{"compound": "B2 ScAl", "space_group": "Pm-3m", "method": "DFT-PBEsol", "ratio of the highest to the lowest resistivity by direction": 1.00, "phonon-limited resistivity at 300 K along the best direction [μΩ cm]": 15.51, "resistivity at 300 K of a square wire 8 nm wide [μΩ cm]": 38.7}
{"compound": "orthorhombic CaCd2", "space_group": "Imma", "method": "DFT-PBEsol", "ratio of the highest to the lowest resistivity by direction": 1.59, "phonon-limited resistivity at 300 K along the best direction [μΩ cm]": 15.93, "resistivity at 300 K of a square wire 8 nm wide [μΩ cm]": 24.7, "Drude lifetime of the electrons at 300 K [fs]": 9.3, "plasma energy in PBEsol [eV]": 5.02, "phonon-limited resistivity at 77 K by Ziman's formula [μΩ cm]": 4.46}
{"compound": "hexagonal TcIr3", "space_group": "P63/mmc", "method": "DFT-PBEsol", "ratio of the highest to the lowest resistivity by direction": 1.28, "phonon-limited resistivity at 300 K along the best direction [μΩ cm]": 9.82, "resistivity at 300 K of a square wire 8 nm wide [μΩ cm]": 13.5, "Drude lifetime of the electrons at 300 K [fs]": 9.0, "plasma energy in PBEsol [eV]": 6.89, "phonon-limited resistivity at 77 K by Ziman's formula [μΩ cm]": 1.61}
{"compound": "CsCl-type LiPd", "space_group": "Pm-3m", "method": "DFT-PBEsol", "ratio of the highest to the lowest resistivity by direction": 1.00, "phonon-limited resistivity at 300 K along the best direction [μΩ cm]": 3.40, "resistivity at 300 K of a square wire 8 nm wide [μΩ cm]": 12.5, "Drude lifetime of the electrons at 300 K [fs]": 28.1, "plasma energy in PBEsol [eV]": 7.15, "phonon-limited resistivity at 77 K by Ziman's formula [μΩ cm]": 0.60}
{"compound": "rock-salt titanium carbide", "method": "DFT-PBEsol", "ratio of the highest to the lowest resistivity by direction": 1.00, "phonon-limited resistivity at 300 K along the best direction [μΩ cm]": 12.49, "resistivity at 300 K of a square wire 8 nm wide [μΩ cm]": 35.2, "Drude lifetime of the electrons at 300 K [fs]": 30.3, "plasma energy in PBEsol [eV]": 3.59, "phonon-limited resistivity at 77 K by Ziman's formula [μΩ cm]": 0.42}
{"compound": "hexagonal AgNbS2", "space_group": "P63/mmc", "method": "DFT-PBEsol", "ratio of the highest to the lowest resistivity by direction": 2.73, "phonon-limited resistivity at 300 K along the best direction [μΩ cm]": 135.96, "resistivity at 300 K of a square wire 8 nm wide [μΩ cm]": 198.0}
{"compound": "CrB-type ThRu", "method": "DFT-PBEsol", "ratio of the highest to the lowest resistivity by direction": 3.50, "phonon-limited resistivity at 300 K along the best direction [μΩ cm]": 17.26, "resistivity at 300 K of a square wire 8 nm wide [μΩ cm]": 29.3, "Drude lifetime of the electrons at 300 K [fs]": 11.2, "plasma energy in PBEsol [eV]": 4.34, "phonon-limited resistivity at 77 K by Ziman's formula [μΩ cm]": 4.71}
{"compound": "BaPtSi", "space_group": "P213", "method": "DFT-PBEsol", "ratio of the highest to the lowest resistivity by direction": 1.00, "phonon-limited resistivity at 300 K along the best direction [μΩ cm]": 34.20, "resistivity at 300 K of a square wire 8 nm wide [μΩ cm]": 79.0, "Drude lifetime of the electrons at 300 K [fs]": 25.2, "plasma energy in PBEsol [eV]": 2.38, "phonon-limited resistivity at 77 K by Ziman's formula [μΩ cm]": 5.61}
{"compound": "tetragonal Zr2SiAsPo2", "space_group": "P-4m2", "method": "DFT-PBEsol", "ratio of the highest to the lowest resistivity by direction": 12.57, "phonon-limited resistivity at 300 K along the best direction [μΩ cm]": 13.81, "resistivity at 300 K of a square wire 8 nm wide [μΩ cm]": 29.7, "Drude lifetime of the electrons at 300 K [fs]": 20.4, "plasma energy in PBEsol [eV]": 3.47, "phonon-limited resistivity at 77 K by Ziman's formula [μΩ cm]": 2.67}
{"compound": "tetragonal HfCuGe", "space_group": "I4/mmm", "method": "DFT-PBEsol", "ratio of the highest to the lowest resistivity by direction": 1.28, "phonon-limited resistivity at 300 K along the best direction [μΩ cm]": 11.20, "resistivity at 300 K of a square wire 8 nm wide [μΩ cm]": 29.1, "Drude lifetime of the electrons at 300 K [fs]": 22.2, "plasma energy in PBEsol [eV]": 4.27, "phonon-limited resistivity at 77 K by Ziman's formula [μΩ cm]": 1.88}
{"compound": "tetragonal LuNiPH", "space_group": "P4/nmm", "method": "DFT-PBEsol", "ratio of the highest to the lowest resistivity by direction": 1.36, "phonon-limited resistivity at 300 K along the best direction [μΩ cm]": 19.44, "resistivity at 300 K of a square wire 8 nm wide [μΩ cm]": 31.2}
{"compound": "orthorhombic LaNi3Rh2", "space_group": "Cmmm", "method": "DFT-PBEsol", "ratio of the highest to the lowest resistivity by direction": 1.16, "phonon-limited resistivity at 300 K along the best direction [μΩ cm]": 24.15, "resistivity at 300 K of a square wire 8 nm wide [μΩ cm]": 31.3, "Drude lifetime of the electrons at 300 K [fs]": 11.0, "plasma energy in PBEsol [eV]": 4.19, "phonon-limited resistivity at 77 K by Ziman's formula [μΩ cm]": 4.22}
{"compound": "cubic Ca3Co4Si4", "space_group": "I-43m", "method": "DFT-PBEsol", "ratio of the highest to the lowest resistivity by direction": 1.00, "phonon-limited resistivity at 300 K along the best direction [μΩ cm]": 71.32, "resistivity at 300 K of a square wire 8 nm wide [μΩ cm]": 102.9, "Drude lifetime of the electrons at 300 K [fs]": 13.4, "plasma energy in PBEsol [eV]": 2.26, "phonon-limited resistivity at 77 K by Ziman's formula [μΩ cm]": 7.51}